Calculated properties

We ran optB88-vdW//rev-vdW-DF2 on the elementary step Si2H6* + F* ⟶ SiH3SiH2* + HF* on F-precovered Mo(321) at 10.8 F per nm² (surface cell area 1.11 nm²) (remark: not checked against measurements; an adsorbate has partly split; an adsorbed state may be short-lived; it may split as it lands) and found that its reaction energy for separately adsorbed reactants and products is 0.60 eV.

We ran LAK on r²SCAN geometries on a Zn atom (bonded to 4 O; 3.55 Å from the defect) at an O vacancy holding one H (charge -1; as H on metal; the missing O was bonded to 1 In, 1 Ga and 2 Zn; nearest metals Ga at 1.7 Å, Zn at 1.9 Å, Zn at 1.9 Å, In at 2.6 Å and Ga at 3.2 Å) in amorphous In-Ga-Zn oxide (In:Ga:Zn = 4:2:3) (remark: such values missed their lab check; a learned potential made the glass; metals trap two of the electrons, and in HSE06 such forms are almost never as stable as charge +1) and found that its ⁶⁷Zn C_Q is -26.3 MHz.

We ran PBEsol on the band of the wag of CH2 bonded to two C (one mode per cell) at the reacting site after the step O-H* + O-Si(nPr)Cl2* → (O)2Si(nPr)Cl* + HCl (earlier: Si(nPr)Cl3 binds at O-H and loses Cl as HCl) on a-SiO2 with 4.1 surface OH sites per nm² (cell area 1.5 nm²) (remark: not checked against measurements; one small patch, and a learned potential made the glass; the product may have lower forms; rough, from few k-points) and found that its total in-plane IR intensity per cell (both components added) is 9.4 km/mol.

We ran DLPNO-CCSD(T)/CBS//B3LYP-D4 plus ωB97M-V/SMD solvation on the aqueous reaction C6H5F3Si (SMILES F[Si](F)(F)c1ccccc1) + H2O → SiF3(OH) + C6H6 (SMILES c1ccccc1) (1 M in pure H2O, no dissociation, no explicit solvent waters) (remark: checked against only a few measurements) and found that its G(products) − G(reactants) at 25 °C is -102.2 kJ mol⁻¹.

We ran binary-encounter-Bethe (BEB) theory on G0W0 levels//ωB97X-D3(BJ) on gaseous OsO2 (name: osmium dioxide) (remark: not checked against measurements) and found that its total cross section for ionization by electron impact at 70 eV is 8.21 Å², its total cross section for ionization by electron impact at 100 eV is 8.27 Å², its total cross section for ionization by electron impact at 200 eV is 6.97 Å², its total cross section for ionization by electron impact at 500 eV is 4.32 Å² and its total cross section for ionization by electron impact at 1000 eV is 2.68 Å².

We ran r²SCAN on interstitial hydrogen in amorphous indium tin zinc oxide (In:Sn:Zn = 1:1:1) (N = 150 atoms, sample 1, EF − E_CBM = 0, with respect to ½H2) (remark: a learned potential made the glass; the activation energy is too high, to judge by measurements on In-Ga-Zn oxides) and found that its E_f + Em (lowest formation energy, long-range migration barrier), q = +1 is -0.16 eV.

We ran PBEsol ΔSCF on r²SCAN+rVV10 geometries on a surface Ti atom (bonded to H and 5 O; 1.0 Å below the adsorbate-free surface's top heavy atom) beside the adsorbed product of the step H2 → H* + H* (H2 dissociates at a bond to H) on pristine (110) facet of rutile-type TiO2 (adsorption density 0.87 nm⁻²) (remark: its calibration, in a metal, may not carry over; the product may have lower forms; less sure, as electrons probably drifted into a level that the hole pulls down; less sure for a transition metal in a compound) and found that its binding energy Eb of the titanium 2p3/2 level with respect to the vacuum level of the surface without adsorbates (calibrated to one measured line) is 463.06 eV.

We ran rev-vdW-DF2 on single O atom on the Ru(0001) surface bearing 1.9 MeC(NMe)2 per nm² (1.59 nm² cell, Me-amd: N,N'-dimethylacetamidinate) and found that its net Bader charge of the adsorbate is -0.89 e, its change in work function due to adsorption is 0.00 eV and its ω_max of the adsorbate (harmonic) is 467 cm-1.

When an O atom (neighbours Zn at 1.94 Å (which has 4 O), Zn at 2.01 Å (4 O), Zn at 2.06 Å (4 O), In at 2.17 Å (6 O)) in amorphous InGaZnO_x (In/Ga/Zn molar ratio 1/3/2) (pristine structure from quench run 8) is calculated with r²SCAN (remark: not checked against measurements; a learned potential made the glass), the initial-state oxygen 1s core-electron binding energy minus its mean value in the film without defects is -0.13 eV.

We ran r²SCAN on HSE06 geometries on a N_O-Ti_Hf pair in hafnon (hafnium silicate) (charge 0, spin 1/2, about Cs symmetry, nucleus: O with 1 Si at 1.63 Å and 2 Hf at 2.11 to 2.28 Å, 2.86 Å from the atom with the most spin, mean of 2 alike) (remark: in a test radical the isotropic part was over 25% off the all-electron value) and found that its isotropic part of the ¹⁷O hyperfine tensor is -7.14 MHz and its ¹⁷O anisotropic HFCC A_aniso (A∥ = A_iso + 2A_aniso) is -3.58 MHz.

When 2H-WSe2 (space group P63/mmc) with Si replacing 2.08% of the Se atoms (6.7×10²⁰ cm⁻³) (layered crystal in bulk form, neutral dopant superlattice, r2SCAN+rVV10 cell parameters of the undoped host, SOC excluded) is calculated with TASK on r²SCAN+rVV10 geometries (remark: not checked against measurements; other states lie between the host-like edges), the theoretical Eg(doped) − Eg(undoped), taken between host-like band edges is 0.082 eV.

We ran CCSD(T)//ωB97X-D3(BJ) on electron-impact ion-pair formation from gas-phase TiF4(CO) giving TiF3(CO)⁺ and F⁻ (remark: not checked against measurements) and found that its thermochemical threshold Eth(0 K) is 10.38 eV.

We ran rev-vdW-DF2//r²SCAN+rVV10 on initially clean Rh(100) after adsorption of 3.5 N atoms per nm² (1.15 nm² surface cell) (remark: r2SCAN+rVV10 missed its lab check on level shifts) and found that its Φ is 5.53 eV and its change in surface work function compared with the surface before modification is 0.15 eV.

When the reaction Zr* + 4 F* + 4 CH3COOH(g) → Zr vacancy + Zr(CH3COO)4(g) + 4 HF(g) at a top Zr atom (originally bonded to 6 F; already out on the surface, 6.4 Å from its lattice site) on fluorinated monoclinic ZrO2(-111) surface at a F coverage of 18.0 nm⁻² (rebuilt surface, 1.33 nm² simulation cell) is calculated with RPBE//r²SCAN+rVV10 (remark: r2SCAN+rVV10 missed its lab check on which materials etch; the surface has many rebuilt forms, and lower ones may exist; the surface is metastable, as it has a lower form), the overall reaction energy per removed atom is 2.44 eV.

When random substitution of copper by antimony in cubic copper (Cu) (#225) (12.0 defects per 100 lattice sites) is calculated with PBEsol (remark: the lattice partly rebuilt itself on relaxing; a cell changed shape, which a film might not allow), the root-mean-square displacement of atoms from their ideal lattice positions is 0.30 Å and the maximum principal strain across cells, referenced to the volume-matched perfect crystal, with an uncertainty of up to 2 percentage points is 6.0 %.

When a C atom (in a molecule with no bond to the surface; bonded to 2 H, N and C; C-N 1.46 Å, C-C 1.52 Å) of intact adsorbed Ta(NtBu)(NEt2)3 on β-Si3N4(0001) surface with 6.0 NH2 and 6.0 NH groups per nm² (adsorption density 0.67 nm⁻²) is calculated with PBEsol ΔSCF on r²SCAN+rVV10 geometries (remark: not checked against measurements), the core-level C 1s binding-energy shift (relative to C bonded to 2 H, N and C in gaseous Ta(NtBu)(NEt2)3, a mean over 6 such atoms) is -1.43 eV.

When TaBr5/Al3Ta(110) (Al termination, CH3 precoverage 7.2 nm⁻²) (surface cell area 1.4 nm²) is calculated with rev-vdW-DF2 (remark: this method missed its lab check on clean surfaces; an adsorbed state may be short-lived; the layer has a lower arrangement that the search missed), the adsorption energy, with more negative values meaning stronger binding is -0.47 eV.

We ran G0W0@ωB97X-D3(BJ)//ωB97X-D3(BJ) on gaseous SiEtF (name: ethylfluorosilicon) and found that its IE of occupied level 7, numbered from the top with degenerate levels merged is 15.8 eV and its IE of occupied level 8, numbered from the top with degenerate levels merged is 18.0 eV.

We ran r²SCAN with half a core hole on an O atom (neighbours Ga at 1.89 Å (which has 4 O), Zn at 2.06 Å (6 O), Ga at 2.12 Å (5 O), In at 2.14 Å (5 O)) in amorphous InGaZnO_x (In/Ga/Zn molar ratio 3/1/2) (pristine structure from quench run 6, 1 eV line broadening, absolute energy scale set by the measured peak of ZnO) (remark: not checked against measurements; a learned potential made the glass) and found that its O K-edge σ_abs at peak 1 of 4 is 1.08 Mb, its maximum cross-section σ_max of O K-edge absorption peak 2 of 4 is 0.98 Mb, its O K-edge XAS peak height (absolute cross section, 3rd of 4 peaks) is 1.15 Mb and its σ_peak (O K-edge, peak 4 of 4) is 0.46 Mb.

When acetylacetone (enol) adsorbed on bare diamond(100), with symmetric dimers (2×1) (coverage 0.99 per nm², reacted: split into C5H7O2 (on C) and H (on C), 1 O-H bond opened and 1 C-O bond formed) is calculated with HSE06-D3//r²SCAN+rVV10 (remark: the same calculation in r2SCAN+rVV10 missed its lab check; other products may be lower), the E_ads for reactive adsorption from the gas phase (negative if exothermic) is -6.38 eV.

We ran r²SCAN-D4/SMD//B3LYP-D4 on the aqueous SiF3-NHCH3 + OH⁻ reaction (Si–N cleavage, SiCN cluster model) (3 extra explicit H2O, [etchant] = 1 M, associative pathway) (remark: this method missed its lab check; in ωB97M-V/SMD it lies below a neighboring minimum, so is no barrier from that side) and found that its free energy of the second transition state (2 hydrogen transfers) with respect to the isolated reactants at 25 °C is -0.9 kJ mol⁻¹.

We ran CCSD(T)//ωB97X-D3(BJ) on the gas-phase silylation ScBr3 + SiHCl3 → Sc(SiCl3)Br2 + HBr (remark: not checked against measurements; an atom bridges the metal and another atom in the product) and found that its ΔH of reaction at 298 K is 148.4 kJ mol⁻¹.

When an O atom (neighbours Ga at 1.87 Å (which has 5 O), In at 2.08 Å (4 O), In at 2.21 Å (5 O); 1.61 Å from the defect) at an O vacancy (charge +2; the missing O was bonded to 2 In, 1 Ga and 1 Zn; nearest metals In at 2.1 Å, Ga at 2.4 Å, In at 2.7 Å, Zn at 2.7 Å and In at 3.5 Å) in amorphous InGaZnO_x (In/Ga/Zn molar ratio 2/1/1) (broadening of 1 eV, energy axis shifted so the ZnO peak matches experiment) is calculated with LAK with a full core hole on r²SCAN geometries (remark: not checked against measurements; a learned potential made the glass), the O K-edge σ_abs at peak 1 of 3 is 1.09 Mb, the maximum cross-section σ_max of O K-edge absorption peak 2 of 3 is 0.61 Mb and the O K-edge XAS peak height (absolute cross section, 3rd of 3 peaks) is 0.47 Mb.

We ran r²SCAN-D4//ωB97X-D3(BJ) on the gas-phase dissociation VO(OEt)3 → V(OEt)3 + O (remark: not checked against measurements) and found that its bond dissociation energy (BDE) at 0 K is 6.83 eV.